Simulation summary

When the O-site N dopant in a-InGaZnO4 (270 K/ps quench) (n-type limit (EF at the CBM), references ½N2 and ½O2) is calculated with DD-PBE0 (remark: a learned potential made the glass; not checked against measurements, and a related check on crystals missed; a single hole may be bound too weakly), the σ(E_f) over sites, q = 0 is 0.22 eV.